Within HSE, francium tin bromide (Fr3SnBr5) (space group C2/c, No. 15) is found to have a calculated energy band gap of 3.57 eV.
Within GGA-PBE, TbNiGa2 (space group Cmcm) (remark: 4f levels left out) is found to have a calculated energy band gap of 0.00 eV.
Within HSE, potassium palladium aluminum bromide (KPdAlBr6) (space group P21/m, No. 11) is found to have a calculated energy band gap of 2.17 eV.
Within r²SCANh, lithium aluminum tin phosphide (LiAlSn2P4) (space group I-4, No. 82) is found to have a calculated energy band gap of 2.04 eV.
Within r²SCAN, TiTc2 intermetallic (space group I4/mmm, No. 139) is found to have a calculated energy band gap of 0.00 eV.
Cu2GaAlSe4 (space group Pc) was studied in HSE, where its calculated energy band gap equals 1.69 eV. In experiments on CuAl0.5Ga0.5Se2 (alloy), the band gap is 2.21 eV (single crystal, 10 K, from A exciton series, wavelength-modulated reflectivity).
Within HSE, tantalum technetium telluride (TaTcTe4) (space group Pc, No. 7) is found to have a calculated energy band gap of 0.97 eV.
Within r²SCAN+U, K3CoF6 (space group P-1) is found to have a calculated energy band gap of 2.27 eV.
NdPtGe (space group Imm2) was studied in GGA-PBE (remark: 4f levels left out), where its calculated energy band gap equals 0.00 eV.
actinium nickel cobalt oxide (Ac2NiCoO6) (space group R-3, No. 148) was studied in r²SCAN+U, where its calculated energy band gap equals 0.13 eV.
thallium cadmium trifluoride (space group Amm2, No. 38) was studied in HSE, where its calculated energy band gap equals 5.26 eV.
lithium barium nickel oxide (LiBa2NiO4) (space group I-4, No. 82) was studied in r²SCAN+U, where its calculated energy band gap equals 1.60 eV.